1. RhH(PF3)4 adsorbed on Rh(111) precovered with 1.9 PF3 per nm², 1.57 nm² cell: rev-vdW-DF2 d$_{min}$(Rh_ads-Rh_surf) 2.85 Å, shortest P–Rh bond length between adsorbate and surface 2.25 Å, shortest F–Rh bond length between adsorbate and surface 2.37 Å, shortest H–Rh bond length between adsorbate and surface 1.78 Å, longest Rh-P bond length in the adsorbate 2.45 Å, longest F-P bond length in the adsorbate 1.68 Å